Calculated properties

[the study of a defect (r2SCAN+rVV10, against HSE06's band edges)] Ga3AlSb4 in P-43m, Zn on Ga's site: defect formation enthalpy at mid-gap E_F under the growth conditions most favourable to the defect = -0.18 eV